Computed values

the reaction MoONCl3* → MoONCl2* + Cl* on Mo/N-terminated β-Mo2N(001) by harmonic transition-state theory on RPBE//rev-vdW-DF2 => log10 of the rate constant of the forward reaction in s⁻¹ at 200 °C 9.3, log10 of the rate constant of the forward reaction in s⁻¹ at 300 °C 9.9, log10 of the rate constant of the forward reaction in s⁻¹ at 400 °C 10.4, log10(k_rev/s⁻¹) at 300 °C, per site at unit coverages -5.6